When PtIr2Fe3 in P4/mmm, tetragonal is calculated with r2SCAN meta-GGA, the mean Bader basin volume (Fe) is 9.6 Å³, the mean Bader basin volume (Ir) is 17.2 Å³ and the mean Bader basin volume (Pt) is 18.0 Å³. We ran r2SCAN meta-GGA on GaRh3Y3 in Cmcm, orthorhombic and found that its mean Bader basin volume (Y) is 15.9 Å³, its mean Bader basin volume (Rh) is 25.7 Å³ and its mean Bader basin volume (Ga) is 17.8 Å³. We ran r2SCAN meta-GGA on Pt3CaSi in I4mm, tetragonal and found that its mean Bader basin volume (Ca) is 12.5 Å³, its mean Bader basin volume (Pt) is 22.6 Å³ and its mean Bader basin volume (Si) is 8.5 Å³. We ran r2SCAN meta-GGA on Ba3AlO4 in Pnma and found that its mean Bader basin volume (Ba) is 26.9 Å³, its mean Bader basin volume (Al) is 3.5 Å³ and its mean Bader basin volume (O) is 16.7 Å³.